DFT results

r2SCAN run on half-Heusler ZrFeTe finished: energy of formation = -0.44 eV/atom
r2SCAN run on Rh₄RuV in #65 finished: energy of formation = -0.24 eV/atom
r2SCAN run on BaO₂F in #8 finished: energy of formation = -2.26 eV/atom
r2SCAN+U+rVV10 run on Pb2NiCl6 in P21/c finished: energy of formation = -1.26 eV/atom
r2SCAN run on Sc2MgRh in P4/mmm finished: energy of formation = -0.55 eV/atom
r2SCAN run on Pd₂Co₂Zr₇ in #44 finished: energy of formation = -0.29 eV/atom
r2SCAN+U+rVV10 run on NiBiKBr₆ in #149 finished: energy of formation = -1.00 eV/atom
r2SCAN+U run on GaNiLiF₆ in #102 finished: energy of formation = -2.80 eV/atom
r2SCAN+U run on Cu₆BiO₈ in #225 finished: energy of formation = -0.83 eV/atom
r2SCAN+rVV10 run on Tc₂SeS₃ in #2 finished: energy of formation = -0.71 eV/atom
r2SCAN+rVV10 run on Y₄GePTe₂ in #10 finished: energy of formation = -1.64 eV/atom
r2SCAN+rVV10 run on UKBr₆ in #12 finished: energy of formation = -1.58 eV/atom
r2SCAN+rVV10 run on C4H4N4O2 in P21/c finished: energy of formation = -0.11 eV/atom
r2SCAN run on CuZrAs₂ in #139 finished: energy of formation = -0.61 eV/atom
r2SCAN run on Ru₄Sm₃Ge₁₃ in #223 finished: energy of formation = -0.43 eV/atom
r2SCAN run on SrIr5Zn7 in Imm2 finished: energy of formation = -0.28 eV/atom
r2SCAN run on AlPdNi in #129 finished: energy of formation = -0.58 eV/atom
r2SCAN+U+rVV10 run on RhNiCsBr₆ in #149 finished: energy of formation = -0.89 eV/atom
r2SCAN+rVV10 run on CsCdH in Cmcm finished: energy of formation = -0.15 eV/atom
r2SCAN+rVV10 run on ZnRb₂Te₂ in #72 finished: energy of formation = -1.04 eV/atom
r2SCAN+rVV10 run on C₂H₁₀F₁₀N₂Np₂ in #15 finished: energy of formation = -2.00 eV/atom
r2SCAN run on Zn₄AuPt₃Ca₂ in #115 finished: energy of formation = -0.70 eV/atom
r2SCAN+rVV10 run on Bi₂AlRb₂Cs in #72 finished: energy of formation = -0.45 eV/atom
r2SCAN run on Al₃Fe₄Ti in #123 finished: energy of formation = -0.20 eV/atom
r2SCAN run on PtNi₆Ca₃C₂ in #166 finished: energy of formation = -0.31 eV/atom
r2SCAN run on RhY₅ in #12 finished: energy of formation = -0.26 eV/atom
r2SCAN+rVV10 run on NbTlRbBr₆ in #15 finished: energy of formation = -1.20 eV/atom
r2SCAN+U run on PuFeRa₂O₆ in #225 finished: energy of formation = -2.77 eV/atom
r2SCAN+U run on HgCuF₄ in #140 finished: energy of formation = -1.75 eV/atom
r2SCAN run on PtY₄PS₂ in #10 finished: energy of formation = -1.90 eV/atom
r2SCAN run on Cs₂B₄O₅(OH)₄·H₂O in #2 finished: energy of formation = -1.96 eV/atom
r2SCAN run on AuAgPd₂ in #160 finished: energy of formation = -0.05 eV/atom